First-principles data

MnBiO4 (Cmmm, no. 65), magnesium substituting for manganese (Mg_Mn), on 1 of 4 sublattice sites by OFR2 -> near-Fermi-level density of states (DOS, window half-width ≈ 0.4 eV) 0.165 states/eV per atom, degree of spin polarisation around EF 24.69 %, total spin magnetic moment of the cell 9.701 Bohr magnetons, largest local spin magnetic moment μ_spin 3.422 Bohr magnetons
Mg3ZrPt2 (Pmc21), neutral C interstitial, 24-atom cell by DFT (LDA) -> near-Fermi-level density of states (DOS, window half-width ≈ 0.4 eV) 0.431 states/eV per atom
V3Al (P4/mmm), Cr substituting for V (9-fold site), 1 in 24 by MS-B86bl -> near-Fermi-level density of states (DOS, window half-width ≈ 0.4 eV) 0.871 states/eV per atom
La3CoAl3Sn2 (P31m, no. 157), neutral tin vacancy defect (v_Sn), 27-atom host supercell by DFT (r2SCAN) -> near-Fermi-level density of states (DOS, window half-width ≈ 0.4 eV) 0.550 states/eV per atom
YSc2ZrSb2 (I4mm), neutral Zr vacancy, 30-atom cell by WC -> near-Fermi-level density of states (DOS, window half-width ≈ 0.4 eV) 1.124 states/eV per atom
ZrNbCGe (P-3m1, no. 164) by hybrid DFT (HSE06) -> near-Fermi-level density of states (DOS, window half-width ≈ 0.4 eV) 0.311 states/eV per atom
Ta2Nb2MoP5 (P-6m2, no. 187) by DFT (PBEsol) -> near-Fermi-level density of states (DOS, window half-width ≈ 0.4 eV) 0.302 states/eV per atom
Mg14CrGa (P-6m2, no. 187) by DFT (r2SCAN) -> near-Fermi-level density of states (DOS, window half-width ≈ 0.4 eV) 0.341 states/eV per atom, degree of spin polarisation around EF -6.18 %, largest local spin magnetic moment μ_spin 4.026 Bohr magnetons
ordered TiP0.5Sb0.5 (P6_3/mmc, no. 194), tin substituting for antimony (Sn_Sb), on 1 of 8 sublattice sites by DFT (r2SCAN) -> near-Fermi-level density of states (DOS, window half-width ≈ 0.4 eV) 0.515 states/eV per atom
Rh2Ni2AsP (P4mm, no. 99) by hybrid DFT (HSE06) -> near-Fermi-level density of states (DOS, window half-width ≈ 0.4 eV) 0.104 states/eV per atom
ZrTaV2Ge2 (P4mm, no. 99), hafnium substituting for zirconium (Hf_Zr), on 1 of 4 sublattice sites by rVV10 -> near-Fermi-level density of states (DOS, window half-width ≈ 0.4 eV) 0.503 states/eV per atom
MgFeC2O6 (R-3, no. 148), cadmium substituting for iron (Cd_Fe), on 1 of 4 sublattice sites by AM05 -> near-Fermi-level density of states (DOS, window half-width ≈ 0.4 eV) 0.301 states/eV per atom, degree of spin polarisation around EF -100 %, total spin magnetic moment of the cell 12 Bohr magnetons, largest local spin magnetic moment μ_spin 3.594 Bohr magnetons
K2TiFeO6 (P4mm) by DFT (PBEsol) -> near-Fermi-level density of states (DOS, window half-width ≈ 0.4 eV) 0.291 states/eV per atom, degree of spin polarisation around EF 19.43 %, largest local spin magnetic moment μ_spin 1.910 Bohr magnetons
Mg3Zr (P4/mmm, no. 123), neutral antisite magnesium on the zirconium sublattice (Mg_Zr), 32-atom host supercell by hybrid DFT (HSE06) -> near-Fermi-level density of states (DOS, window half-width ≈ 0.4 eV) 0.490 states/eV per atom
Ta2Mo3S5Se5 (Cm, no. 8) by rev-vdW-DF2 -> near-Fermi-level density of states (DOS, window half-width ≈ 0.4 eV) 0.400 states/eV per atom
HfRu2FeC (P4/mmm, no. 123) by DFT (PBEsol) -> near-Fermi-level density of states (DOS, window half-width ≈ 0.4 eV) 0.510 states/eV per atom
In2GaAl2As5 (C2/m) by v2-sregTM -> near-Fermi-level density of states (DOS, window half-width ≈ 0.4 eV) 0.444 states/eV per atom
MgCoNi2N (P4/mmm, no. 123) by DFT (LDA) -> near-Fermi-level density of states (DOS, window half-width ≈ 0.4 eV) 0.738 states/eV per atom, degree of spin polarisation around EF -15.03 %, largest local spin magnetic moment μ_spin 0.934 Bohr magnetons
VPd3 (P63/mmc) by DFT (r2SCAN) -> near-Fermi-level density of states (DOS, window half-width ≈ 0.4 eV) 0.772 states/eV per atom, degree of spin polarisation around EF 55.17 %, largest local spin magnetic moment μ_spin 1.406 Bohr magnetons
La5Pb3S (P6_3/mcm, no. 193), neutral nitrogen at an interstitial site (N_i), 36-atom host supercell by HSEsol -> near-Fermi-level density of states (DOS, window half-width ≈ 0.4 eV) 0.430 states/eV per atom
Sc2MnPd9 (P4/mmm, no. 123) by WC -> near-Fermi-level density of states (DOS, window half-width ≈ 0.4 eV) 0.745 states/eV per atom, degree of spin polarisation around EF 3.37 %, largest local spin magnetic moment μ_spin 4.098 Bohr magnetons
Ba2LaCo2TaO8 (P4/mmm), neutral O vacancy (next to 2 Co), 28-atom cell by DFT (r2SCAN) -> near-Fermi-level density of states (DOS, window half-width ≈ 0.4 eV) 0.171 states/eV per atom, degree of spin polarisation around EF -62.19 %, total spin magnetic moment of the cell 9.698 Bohr magnetons, largest local spin magnetic moment μ_spin 2.373 Bohr magnetons
Fe2Co3Ni3 (P-4m2, no. 115), molybdenum substituting for iron (Mo_Fe) (next to 8 Co and 4 Ni), on 1 of 8 sublattice sites by r2SCAN+rVV10 -> near-Fermi-level density of states (DOS, window half-width ≈ 0.4 eV) 0.661 states/eV per atom, degree of spin polarisation around EF -47.51 %, total spin magnetic moment of the cell 46.99 Bohr magnetons, largest local spin magnetic moment μ_spin 3.075 Bohr magnetons
Nb5W4Al (P4/mmm), neutral Nb vacancy (next to 4 Al, 6 Nb and 4 W), 40-atom cell by hybrid DFT (HSE06) -> near-Fermi-level density of states (DOS, window half-width ≈ 0.4 eV) 0.565 states/eV per atom
YScInAl (P4mm, no. 99) by hybrid DFT (HSE06) -> near-Fermi-level density of states (DOS, window half-width ≈ 0.4 eV) 0.446 states/eV per atom
pyrite-type PdSe2, arsenic substituting for palladium (As_Pd), on 1 of 8 sublattice sites by N12 -> near-Fermi-level density of states (DOS, window half-width ≈ 0.4 eV) 0.536 states/eV per atom
W4Mo5 (I4/mmm, no. 139) by v2-sregTM -> near-Fermi-level density of states (DOS, window half-width ≈ 0.4 eV) 0.578 states/eV per atom
Ca2Ir4ZnP3 (P-4m2), neutral P vacancy (5-fold site), 30-atom cell by hybrid DFT (HSE06) -> near-Fermi-level density of states (DOS, window half-width ≈ 0.4 eV) 0.254 states/eV per atom
YCu6Ge2 (P4/mmm, no. 123), neutral yttrium vacancy defect (v_Y), 36-atom host supercell by hybrid DFT (HSE06) -> near-Fermi-level density of states (DOS, window half-width ≈ 0.4 eV) 0.254 states/eV per atom
WFe2Al (P4/mmm), In substituting for Al, 1 in 8 by PBEsol+SOC -> near-Fermi-level density of states (DOS, window half-width ≈ 0.4 eV) 0.886 states/eV per atom, total spin magnetic moment of the cell 7.69 Bohr magnetons, largest local spin magnetic moment μ_spin 0.632 Bohr magnetons, largest absolute orbital contribution to an atom's magnetic moment 0.034 Bohr magnetons
BaIr8P4 (P-1), S substituting for P, 1 in 8 by DFT (PBEsol) -> near-Fermi-level density of states (DOS, window half-width ≈ 0.4 eV) 0.420 states/eV per atom
AgTaS3 (Cmcm, no. 63) by DFT (PBEsol) -> near-Fermi-level density of states (DOS, window half-width ≈ 0.4 eV) 0.076 states/eV per atom